gaseous Sb(SiMe3)3, name: tris(trimethylsilyl)antimony; r²SCAN-D4//ωB97X-D3(BJ) (remark: not checked against measurements; the ion is at best metastable); adiabatic electron affinity -0.26 eV; anion vertical detachment energy 1.04 eV
gaseous Mo(acac)2, name: bis(acetylacetonato)molybdenum; ωB97M-V//ωB97X-D3(BJ) (remark: not checked against measurements; a ground state's spin is unsure); adiabatic electron affinity (the anion is rearranged) 0.54 eV; anion vertical detachment energy (the anion is rearranged) 1.59 eV
gaseous Al(iPr)Cl2, name: dichloro(isopropyl)aluminium; B2GP-PLYP-D3(BJ)//ωB97X-D3(BJ) (remark: not checked against measurements); adiabatic electron affinity 0.87 eV; anion vertical detachment energy 1.91 eV
gaseous Mo(NCMe), name: (acetonitrile)molybdenum; ωB97M-V//ωB97X-D3(BJ) (remark: not checked against measurements; a ground state's spin is unsure); adiabatic electron affinity 0.62 eV; anion vertical detachment energy 0.65 eV